Simulation summary

We ran HSE06 on substitutional C on an O site with added H near the amorphous HfO2/amorphous InGaZn4O7 interface (at a depth of 0.2 Å in amorphous HfO2 from interface 1) (remark: one site in one model; one charge is only metastable; the glass itself may hold the carrier; the passivant doesn't stay bonded at the defect; includes a wider rearrangement of the stack; its depth differs with its charge; this method missed its lab check) and found that its (+1/-1) charge transition level above the VBM of amorphous InGaZn4O7 is 3.07 eV.